Calculated properties

4H-carborundum, complex formed by a Si monovacancy and a F interstitial, Si(h) site, total magnetization 1 μ_B (q = 0) and 2 μ_B (q = -1) by r²SCAN (remark: the spin is unsure; may be a broken-symmetry spin state; such values missed their lab check) → reorganisation energy λ for q = 0, starting at the q = -1 equilibrium geometry 0.24 eV, Huang–Rhys factor in charge state 0, starting from the geometry of charge state -1 3.4, ħΩ (charge 0, 0/-1 configuration coordinate) 57 meV, reorganisation energy λ for q = -1, starting at the q = 0 equilibrium geometry 0.23 eV, Huang–Rhys factor in charge state -1, starting from the geometry of charge state 0 3.3, ħΩ (charge -1, 0/-1 configuration coordinate) 56 meV
C (space group Fd-3m), S on C's site, net spin 1 μB at charge +1 and 0 μB at charge 0 by HISS (remark: such values missed their lab check) → reorganisation energy λ for q = +1, starting at the q = 0 equilibrium geometry 0.61 eV, Huang–Rhys factor in charge state +1, starting from the geometry of charge state 0 11, ħΩ (charge +1, +1/0 configuration coordinate) 57 meV, reorganisation energy λ for q = 0, starting at the q = +1 equilibrium geometry 0.65 eV, Huang–Rhys factor in charge state 0, starting from the geometry of charge state +1 9.4, ħΩ (charge 0, +1/0 configuration coordinate) 69 meV
cubic indium sesquioxide, C incorporated on the O sublattice, N↑ − N↓ equivalent to 0 μB at q = +6 and 1 μB at q = +5 by HSE (remark: it has rearranged away from the named sites; one charge is never the lowest (negative U); an unsure charge correction; such values missed their lab check) → reorganisation energy λ for q = +6, starting at the q = +5 equilibrium geometry 0.60 eV, Huang–Rhys factor in charge state +6, starting from the geometry of charge state +5 21, ħΩ (charge +6, +6/+5 configuration coordinate) 22 meV, ħΩ (charge +5, +6/+5 configuration coordinate) 13 meV
monoclinic hafnium dioxide (space group P2_1/c, monoclinic), complex formed by Lu incorporated on the Hf sublattice and an O monovacancy, O site, CN = 3 (Hf), d_avg = 2.08 Å, M = 0 μB (q = -1), 1 μB (q = -2) by DD-r2SCAN (remark: the pair isn't bound at some charges; such values missed their lab check) → reorganisation energy λ for q = -1, starting at the q = -2 equilibrium geometry 0.87 eV, Huang–Rhys factor in charge state -1, starting from the geometry of charge state -2 21, ħΩ (charge -1, -1/-2 configuration coordinate) 33 meV, ħΩ (charge -2, -1/-2 configuration coordinate) 32 meV
2H-aluminium nitride, complex formed by B incorporated on the Al sublattice and a N monovacancy, net magnetization 1 μB (q = -2), 0 μB (q = -3), metastable geometry for q = -2 by r²SCAN (remark: it has rearranged away from the named sites; one charge is never the lowest (negative U); the same atoms are lower as another defect; such values missed their lab check) → reorganisation energy λ for q = -2, starting at the q = -3 equilibrium geometry 0.90 eV, Huang–Rhys factor in charge state -2, starting from the geometry of charge state -3 20, ħΩ (charge -2, -2/-3 configuration coordinate) 38 meV, reorganisation energy λ for q = -3, starting at the q = -2 equilibrium geometry 0.94 eV, Huang–Rhys factor in charge state -3, starting from the geometry of charge state -2 19, ħΩ (charge -3, -2/-3 configuration coordinate) 43 meV
sinoite (disilicon dinitride oxide), Cr incorporated on the Si sublattice, N↑ − N↓ equivalent to 1 μB at q = +1 and 2 μB at q = 0 by HISS (remark: such values missed their lab check) → reorganisation energy λ for q = +1, starting at the q = 0 equilibrium geometry 0.85 eV, Huang–Rhys factor in charge state +1, starting from the geometry of charge state 0 12, ħΩ (charge +1, +1/0 configuration coordinate) 62 meV, reorganisation energy λ for q = 0, starting at the q = +1 equilibrium geometry 0.94 eV, Huang–Rhys factor in charge state 0, starting from the geometry of charge state +1 13, ħΩ (charge 0, +1/0 configuration coordinate) 64 meV
diamond cubic Si (space group Fd-3m), Al on Si's site next to Se on Si's site, net spin 0 μB at charge +1 and 1 μB at charge 0 by HISS (remark: such values missed their lab check) → reorganisation energy λ for q = +1, starting at the q = 0 equilibrium geometry 0.05 eV, Huang–Rhys factor in charge state +1, starting from the geometry of charge state 0 2.2, ħΩ (charge +1, +1/0 configuration coordinate) 24 meV, reorganisation energy λ for q = 0, starting at the q = +1 equilibrium geometry 0.05 eV, Huang–Rhys factor in charge state 0, starting from the geometry of charge state +1 2.0, ħΩ (charge 0, +1/0 configuration coordinate) 22 meV
sapphire (aluminium oxide), As incorporated on the Al sublattice, N↑ − N↓ equivalent to 1 μB at q = -1 and 0 μB at q = -2 by r²SCAN (remark: such values missed their lab check) → reorganisation energy λ for q = -1, starting at the q = -2 equilibrium geometry 1.66 eV, Huang–Rhys factor in charge state -1, starting from the geometry of charge state -2 36, ħΩ (charge -1, -1/-2 configuration coordinate) 39 meV, reorganisation energy λ for q = -2, starting at the q = -1 equilibrium geometry 1.50 eV, Huang–Rhys factor in charge state -2, starting from the geometry of charge state -1 33, ħΩ (charge -2, -1/-2 configuration coordinate) 37 meV